When a neutral vacancy on the O sublattice in CsRb2IrO4 (I-4m2, #119) (32-atom cell) is calculated with r2SCAN, the mean outward shift of the defect site's first shell of neighbours is 0.260 Å and the largest shift of a host atom is 0.603 Å.
When a neutral Zn vacancy (site 3 of 4) in Ca3LaZn8 (P3) (36-atom cell) is calculated with TM, the density of states within about 0.4 eV of the Fermi level is 0.511 states/eV per atom.
We ran r2SCAN on U2Ir2Sn (P4/mbm) and found that its density of states within about 0.2 eV of the Fermi level is 1.268 states/eV per atom, its spin polarisation near the Fermi level is 54.65 % and its largest spin moment on one atom is 1.786 μB.
When a (11-20)-oriented surface of palladium monoselenide (PdSe) (R3m, #160) (10.6 Å film) is calculated with PBEsol, the surface energy is 0.6 J/m2.
When WPt3Cu2 (110) (P4/mmm, #123) (7.8 Å film) is calculated with r2SCAN, the work function is 5.0 eV.
We ran LDA on Zn at the Al position in LaScAl2 (P4/mmm, #123) (12.5% Zn) and found that its density of states within about 0.4 eV of the Fermi level is 0.626 states/eV per atom.
When Si substituting for B in a sheet of BSe (1 in 32) is calculated with HSE03, the calculated widest gap near the Fermi level is 2.876 eV, the net spin moment of the cell is 1 μB and the largest spin moment on one atom is 0.057 μB.
When the (010) surface of LaAu3As2 (P-1) (14.1 Å film) is calculated with r2SCAN (remark: doubtful), the work function is 4.3 eV.